Simulation summary

densified SiO2 glass, one HF molecule, one amorphous cell, at its Si10O10 ring bottleneck, nearest atom 1.78 Å from the center in the gas-free matrix, minimum penetrant–matrix distance H–O 1.57 Å by PBE0-D3(BJ) on r2SCAN+rVV10 geometries (remark: not checked against measurements; the glass is a bond-switching model) → barrier to permeation (highest point of the easiest path through the glass, relative to the free gas) 0.69 eV, barrier to diffusion (highest point of the easiest path through the glass, relative to the lowest site) 1.01 eV
Si27C18O45H54 supercell representing low-k OSG (SiCOH) with 2 terminal methyls per 3 Si, one NH3 molecule, at the limiting aperture of a single model cell, centered 1.9 Å from the closest atom of the undeformed glass, with a nearest contact of 2.11 Å from diffusant H to network H by r2SCAN+rVV10 (remark: not checked against measurements; the glass is a bond-switching model; what the saddle joins is unconfirmed; the barrier is only a lower bound for its path; a lower path may be missing) → barrier to permeation (highest point of the easiest path through the glass, relative to the free gas) -0.06 eV, barrier to diffusion (highest point of the easiest path through the glass, relative to the lowest site) 0.35 eV, zero-point correction to the barrier to permeation 0.07 eV